First-principles data

According to PBEsol, Al$_{2}$NP [Pmn2$_{1}$] has a lowest q = 0 optical phonon frequency ν$_{opt}$ (minus sign if imaginary) of 81.47 1/cm, a κ$_{l}$,avg (300 K) of 28.45 W/m-K and a mean κ$_{lat}$ of the monoisotopic crystal at T = 300 K of 28.46 W/m-K. According to PET-OMat-S (machine-learned potential), Ti$_{3}$Cu [Immm] has a lowest q = 0 optical phonon frequency ν$_{opt}$ (minus sign if imaginary) of 41.67 1/cm.